Computed values

[HSE06] CuAu-ordered InCuS2 (space group P-4m2, no. 115), point defect Pb_In, 1 in 8: computed largest spacing between adjacent energy levels near the Fermi level = 1.162 eV, computed ε(lowest unoccupied) − ε(highest occupied) = 0.000 eV [measured: undoped InCuS2 (phase not stated): band gap 1.55 eV (77 K)]
[r2SCAN] half-Heusler IrNbGe, point defect Ir_Ge^0, 48-atom cell: mean outward relaxation of the nearest neighbours around the defect = 0.066 Å, maximum atomic displacement in the host lattice = 0.066 Å
[HSE06] IrLa2Ca, (11-20)-oriented film, about 8 Å thick (on the ordered crystal's own axes), with Ba for the outermost Ca: computed band-gap energy = 0.00 eV
[r2SCAN] wurtzite GaAs, point defect Pd_Ga, 1 in 18: largest on-site spin moment = 0.264 Bohr magnetons
[PET-OMAD-S (machine-learned potential)] InAgAuY (space group F-43m, no. 216): average volume per atom = 20.3 Å^3/atom
[r2SCAN+rVV10] Sn3Y4La2O2(101) surface (space group I4/mmm, no. 139), 4.6 Å film: E_surf = 1.11 J m⁻²
[LDA] Al4Ga3P7 (space group Imm2, no. 44), point defect Sn_Al (site 1 of 2), 1 in 8: computed largest spacing between adjacent energy levels near the Fermi level = 1.185 eV, computed ε(lowest unoccupied) − ε(highest occupied) = 0.000 eV
[r2SCAN+rVV10] CoTeBr (space group Pmmn, no. 59), nanosheet, 1 layer: total magnetic moment per atom = 0.04 μB per atom